First-principles data

According to DFT-r2SCAN, Sr$_{3}$B$_{8}$O$_{13}$F$_{4}$ [Cm] has a shear modulus of 79 GPa and a Young's modulus of 192 GPa.
According to r²SCAN+rVV10, NaZnN [I4/mmm] has a shear modulus of 20 GPa and a Young's modulus of 52 GPa.
At the DFT-r2SCAN level, the Lu$_{2}$Hf$_{2}$O$_{7}$ (20$\bar{3}$) surface [Cm] shows a surface formation energy of 1.19 J m-2.
According to DFT-r2SCAN, ordered Ga$_{0.75}$Al$_{1.25}$O$_{3}$ [R3] has a ΔE$_{f}$ of -2.84 eV per atom.
At the r²SCAN+rVV10 level, SbCNS3F6 [P-1] shows a calculated band-gap energy of 0.39 eV.
At the DFT-HSE06 level, MgZnBeTe$_{3}$ [P3$_{1}$] shows a calculated band-gap energy of 3.13 eV.
According to r²SCAN+rVV10, the CuAsTe (010) surface [Pnma] has a work function Φ of 5.00 eV.
At the r²SCAN+rVV10, without spin-orbit coupling, over all directions level, MgGeO3 [R3c] shows a m$_{e}$* of 0.40 m₀.
At the r²SCAN+rVV10 level, Hg$_{3}$Cd$_{4}$O$_{6}$(OH)Cl [P2/m] shows a net spin moment of 0.00 μB per atom.
At the r²SCAN, averaged at 300 K, over all directions level, BeSiN$_{2}$ [P4$_{1}$2$_{1}$2] shows an avg. m$_{h}$* of 1.45 m₀.
At the DFT-r2SCAN level, Bi2Cd3I12 [P-31m] shows a shear modulus of 5 GPa and a Young's modulus of 13 GPa.
According to DFT-r2SCAN, the Ti$_{3}$NbTc$_{4}$ (116) surface [I4/mmm] has a surface formation energy of 2.92 J m-2.
According to DFT-r2SCAN, the (0001) surface of Ga2Al4O9 [P-3c1] has a surface formation energy of 1.52 J m-2.
According to DFT-r2SCAN, Co$_{2}$Rh [C2/m] has a B$_{0}$ of 211 GPa.
According to DFT-r2SCAN, Sc$_{6}$Ni$_{14}$PtSi$_{7}$ [R3m] has a volume per atom of 13.3 Å³ per atom.
According to DFT-r2SCAN, the Co$_{14}$Al (110) surface [P4$_{2}$/mnm] has a surface formation energy of 2.25 J m-2.